DFT results

bcc Mo Σ5 (310)[001] symmetrical tilt grain boundary containing Mg, 1.27 solutes per nm² of boundary / RPBE (remark: the same calculation in r2SCAN missed its lab check) / energy change on moving the solute from its most stable bulk Mo site to the most stable segregation site (negative if bound) -0.22 eV